First-principles data

At the r2SCAN meta-GGA level, manganese monoxide (P42/mmc) shows a computed band gap of 0.00 eV. In experiments on MnO (manganosite, Fm-3m), the band gap is 3.6 eV. At the HISS level, LaAgF4 (101) (P4/mmm) (slab thickness = 13.2 Å) shows a computed band gap of 5.81 eV. At the AM05 level, Ti3Au5 (P4/mmm) shows a computed band gap of 0.00 eV. According to HSE06 hybrid DFT, the (10-10) surface of Sc4CoPd2Zn (R-3m) (5.3 Å film) has a computed band gap of 0.00 eV. According to HSE12s, Ti3MoRh2 (110) (P4/mmm) (slab thickness = 8.8 Å) has a computed band gap of 0.00 eV. According to HISS, RbLi2F3 (Immm) has a computed band gap of 10.45 eV. At the HSE06 hybrid DFT level, TiMoGe4 (110) (F222) (slab thickness = 6.4 Å) shows a computed band gap of 0.00 eV. According to HISS, Sc2MnGe2 (P4/mbm) (remark: not the ground state) has a computed band gap of 0.00 eV. According to HSE06 hybrid DFT, BaAg2HfSe4 (I222) has a computed band gap of 1.65 eV. At the HSE06+D3 level, Sn2SiGeS4Se4 (P1) shows a computed band gap of 1.04 eV. At the HSE06 hybrid DFT level, a (100) thin film of BaAgCuSb2 (~7 Å thick, indexed on the ordered crystal's axes) shows a computed band gap of 0.00 eV. At the HSE06 hybrid DFT level, Pd6AgZn2 (Fmmm) shows a computed band gap of 0.00 eV. At the PBEsol+DMFT level, NiPt3O8 (P-3m1) shows a computed band gap of 0.00 eV. According to DFT (PBEsol), the (110) surface of CoPtCu (I4mm) (11.3 Å film) has a computed band gap of 0.00 eV. At the optPBE-vdW level, Ir3Sn4 (10-11) (R-3m) (slab thickness = 10.7 Å) shows a computed band gap of 0.00 eV. According to HSE06 hybrid DFT, Ta3Nb4Co6 (10-11) (R-3m) (slab thickness = 8.4 Å) has a computed band gap of 0.00 eV.